DFT results

Calculations on Cl in place of one Cu atom 3.6 Å below the Cu(100) surface with rev-vdW-DF2 yield a z(Cl) − z(top atoms of clean surface) of -3.67 Å, an off-centre displacement of the chlorine atom of 0.11 Å, a Cl–Cu nearest-neighbour distance of 2.54 Å, a Bader charge on Cl of -0.55 e and a largest host-lattice atomic displacement u_max of 0.16 Å.

Calculations on Si/Ti-terminated C54-TiSi2(131) with one Ti atom at 2.8 Å depth replaced by Cl (a < b < c setting, Cl relaxes off-site) with rev-vdW-DF2 (remark: metastable, as a structure with a displaced host atom lies over 1 eV lower) yield a z(Cl) − z(top atoms of clean surface) of -1.88 Å, an off-centre displacement of the chlorine atom of 1.00 Å, a Cl–Si nearest-neighbour distance of 2.38 Å, a Cl–Ti nearest-neighbour distance of 2.39 Å, a Bader charge on Cl of -0.77 e and a largest host-lattice atomic displacement u_max of 1.16 Å.